With r2SCAN, we obtain for Ca2FeReO6 (P21/c, no. 14) a computed minimum direct energy gap of 0.30 eV. In the lab, Ca2FeReO6 (P21/c) shows a band gap of 0.05 eV (monoclinic double perovskite, approximate, below 150 K, photoelectron spectroscopy).

Calculations on Sr3AlO4F (I4/mcm, no. 140) with HSE06 yield a computed minimum direct energy gap of 6.30 eV.

With PBE, we obtain for K2HfSe3 (Cmcm, no. 63) a computed minimum direct energy gap of 1.41 eV.

With HSE06+D3, we obtain for beryllium dibromide (BeBr2) (Pca21, no. 29) a computed minimum direct energy gap of 5.20 eV and a mass density of 3.83 g/cc. In experiments on BeBr2 (orthorhombic, Ibam), the density is 3.465 g/cm³ (298 K).